DFT results

HSE predicts that Si_P (next to 4 Al) in In2Al5P3As4 (R3m) (substituted fraction x = 1/9) has a computed largest gap near EF of 1.526 eV, a computed electronic gap between occupied and empty levels of 0.098 eV and a largest single-site spin moment (m_max) of 0.212 μB.
HSE gives the calcium nickel antimonide CaNi3Sb2 (C2/m) a computed Eg of 0.00 eV.
r²SCAN+rVV10 gives the (001) surface of CaCO3 (P-1) (d_slab = 6.2 Å) (remark: doubtful) an E_vac − E_CBM of 1.03 eV.
r²SCAN gives the (110) surface of intermetallic HfNi2Ga (Fm-3m) (d_slab = 4.2 Å) a N(E) within ~0.2 eV of EF of 0.862 states/eV per atom.
GGA-PBEsol gives the (100) surface of La5NS4 (I4/mmm) (d_slab = 8.1 Å) a computed Eg of 0.00 eV.
r²SCAN predicts that Ir_Mg in chalcopyrite MgGeP2 (substituted fraction x = 1/10) has a unit-cell edge length a of 5.747 Å, a c of 10.53 Å, a doped-site bond distance d_avg, averaged over the 4 nearest neighbours of 2.294 Å and a relative variation of the volume per atom of -1.419 %.
r²SCAN+D3(BJ) predicts that Vac_Hf^{0} (next to 3 S) in Hf3SSeTe4 (P3m1) (36-site supercell, all Δμ = 0 relative to the elemental phases) (remark: doubtful: the cell, or its vacuum, may be too small for this result) has a defect formation enthalpy ΔHf of 5.12 eV.
GGA-PBEsol predicts that neutral vanadium on the W site (site 2 of 2) in ordered WVS3.5Se0.5 (P3m1) (periodic cell with 36 atoms) has a N(E) within ~0.4 eV of EF of 0.360 states/eV per atom, a DOS spin polarization near EF of -9.19 %, a total spin moment ms of the cell of 4.537 μB and a largest single-site spin moment (m_max) of 0.895 μB.
r²SCAN gives Ni_Sn^{0} (site 2 of 2) in intermetallic Ni3Ag3Sn2 (Pmm2) (periodic cell with 32 atoms) a N(E) within ~0.4 eV of EF of 0.681 states/eV per atom.
HSE gives Na_Sn^{0} (6-fold site) in ordered K0.5Na0.5SnCl3 (R3) (periodic cell with 30 atoms) a computed largest gap near EF of 2.402 eV, a computed electronic gap between occupied and empty levels of 0.984 eV, a total spin moment ms of the cell of 1 μB and a largest single-site spin moment (m_max) of 0.294 μB.
HSE gives Ge substituting for Ga in La2Ag3GaAl4 (P-4m2) (1 in 4) a N(E) within ~0.4 eV of EF of 0.366 states/eV per atom.
HSE predicts that a sheet of AuCoF6 has a unit-cell edge length a of 4.837 Å, a b lattice parameter of 5.527 Å and a distance between the outermost atomic planes of 2.991 Å.
r²SCAN predicts that the (11-20) surface of Ti2Fe3Sb2 (R3m) (6.3 Å film) has a surface energy σ of 1.98 J/m^2.
r²SCAN+rVV10 predicts that TiVC (I-4m2) has a formation energy of -0.61 eV/atom.
GGA-PBEsol predicts that YCuOS (P4/nmm) has a computed Eg of 1.55 eV.
r²SCAN predicts that the (010) surface of SnGe3 (Imm2) (20.5 Å film, hydrogen-capped) has a film thickness t between the outermost non-hydrogen atom centers of 18.03 Å and a closest contact distance among atoms other than hydrogen of 2.460 Å.
HSE gives the (010) surface of AgBi2O3F (P21/m) (d_slab = 5.3 Å) an average nearest-neighbor distance of 2.107 Å, a slab thickness between the outermost nuclei of 4.983 Å and a minimum atomic pair distance r_min of 2.003 Å.
MACE-MPA-0 (machine-learned potential) gives intermetallic Ti4CrPd3 (P4/mmm) a c44 of 57.95 GPa, a νH of 0.373, a longitudinal sound speed in the polycrystalline material of 5.220 km s⁻¹, an isotropic aggregate VS of 2.350 km s⁻¹ and a θD from elastic constants of 318.5 K.
HSE gives Hf_Pt in intermetallic PtIn2 (Fm-3m) (substituted fraction x = 1/8) a N(E) within ~0.4 eV of EF of 0.349 states/eV per atom.
r²SCAN predicts that the (100) surface of Zr3W3N4 (C2) (3.9 Å film) has a surface energy σ of 2.17 J/m^2.
r²SCAN gives Hg substituting for Al (site 4 of 4) in Ag3Al4 (R3m) (1 in 16) a unit-cell edge length a of 2.945 Å, a c of 46.62 Å, a doped-site bond distance d_avg, averaged over the 12 nearest neighbours of 2.902 Å and a relative variation of the volume per atom of 1.403 %.
TPSS predicts that Br substituting for Te (next to 3 Sb) in GeBi2Sb2Te7 (P-3m1) (1 in 21) (remark: doubtful: it includes the strain energy of another functional's geometry) has a substitution energy of 0.00 eV.
GGA-PBEsol predicts that Co8Ga7Ni (I4/mmm) (close pair) (remark: doubtful: the cells may be in different spin or electronic states, so their differences needn't come from the stated change) has a pair interaction energy (negative = attractive) of 0.361 eV.
optB86b-vdW gives Zn_Au^{0} (site 5 of 5) in intermetallic Au12AgZn3 (P4/mmm) (32-site supercell, all Δμ = 0 relative to the elemental phases) (remark: doubtful: it includes the strain energy of another functional's geometry) a defect formation enthalpy ΔHf of -0.13 eV.